Calculated properties

At the rev-vdW-DF2 level, S1 Se2 Sn4 Te1 in Pm shows an average Sn-site bond length (3 nearest neighbors) of 2.826 angstrom. At the DFT-PBEsol level, Sr2CaGa3Sn3H3 in R3 (on the lattice of Sr2CaGa3Ge3H3) shows an average Sn-site bond length (3 nearest neighbors) of 2.537 angstrom.